formula & space group & theory & elastic constant C$_{44}$ [GPa] & Poisson's ratio (Voigt–Reuss–Hill average) & polycrystalline longitudinal sound velocity [km s⁻¹] & S-wave velocity of the polycrystalline material [km s⁻¹] & elastic Debye temperature θ$_{D}$ [K] \\
\hline
In$_{3}$NaP$_{2}$Se$_{2}$ & P$\bar{4}$m2 & MACE-MPA-0 (machine-learned potential) & 2.21 & 0.411 & 3.380 & 1.311 & 144.1 \\
SiTi$_{2}$Zn & P4/mmm & SevenNet-0 (machine-learned potential) & 68.71 & 0.310 & 6.119 & 3.208 & 436.4 \\